Simulation summary

Q: What does HSE06 give for RhBiSe in P2₁3, cubic (+2% equibiaxial strain in (111))?
A: The cell length a is 6.344 Å, the crystal density is 10.18 g cm⁻³, the average nearest-neighbor distance ⟨dNN⟩ is 2.599 Å, the shortest Se–X distance (X in the first shell) is 2.542 Å, the maximum distance from Se to its first-shell neighbors is 2.750 Å and the strain along the (111) plane normal is -1.570 %.
Measurements on unstrained RhBiSe (pyrite type, P213) find a = 6.283 Å (298 K, ordered) and a density of 10.47 g/cm³ (298 K, ordered, X-ray density).

Q: What does r²SCAN give for TlNiF₃ in Pm3̄m, cubic (same cell size and shape as TlPdF₃)?
A: The Poisson's ratio νH in the Hill approximation is 0.264, the longitudinal wave velocity of the polycrystalline aggregate is 3.419 km s⁻¹, the polycrystalline shear wave velocity is 1.937 km s⁻¹ and the elastic Debye temperature θD is 256.6 K.